Simulation summary

Calculations on InP:Mg (F-43m, N_Mg = 3.1×10²⁰ cm⁻³, 1.56% of In sites) (periodic dopant array, charge state q = 0, cell fixed to the undoped r2SCAN+rVV10 lattice, no SOC) with DFT-r2SCAN (remark: not checked against measurements) yield a valence-band shift ΔEv relative to the undoped crystal, aligned at the host cores of 0.022 eV, a band-unfolding weight of the VBM state of 99 %, a Mg contribution to the valence band maximum of 0.2 %, a ΔE_CBM (doped minus undoped, host cores aligned) of 0.040 eV, a spectral weight retained by the conduction band edge of 99 % and a Mg share of the CB edge of 0.1 %. With transition-state theory on ωB97M-V//PBE0-D3(BJ), we obtain for the gas-phase reaction ZnMe(NHEt) → ZnMe(NH2) + C2H4 (remark: not checked against measurements) a log10 of the high-pressure-limit unimolecular rate constant k∞ in s⁻¹ at 200 °C of -16.3, a log10 of the high-pressure-limit unimolecular rate constant k∞ in s⁻¹ at 300 °C of -11.1 and a log10 of the high-pressure-limit unimolecular rate constant k∞ in s⁻¹ at 400 °C of -7.4. With PBEsol on r2SCAN+rVV10 geometries, we obtain for perovskite SrTiO3 with 1 Sr replaced by La and 1 Ti by Al in a supercell of 8 formula units (single SQS, zero stress, space group P1, pseudocubic axes with a ≤ b ≤ c) (remark: this method missed its lab check) a high-frequency dielectric constant along a of 5.95, an ε∞ (E ∥ b) of 6.00 and a high-frequency relative permittivity parallel to the c axis of 6.01. With optB88-vdW//r2SCAN+rVV10, we obtain for H2 adsorbed on a full inhibitor layer of 3-hexyne (bound by hexyne → C6H9* + ½ H2; 3.2 per nm²) on clean (0001) facet of Ru (A = 1.57 nm² per cell) (remark: r2SCAN+rVV10 missed its lab check on layers' densities and losses) an energy of molecular adsorption, with negative values meaning bound of -0.09 eV.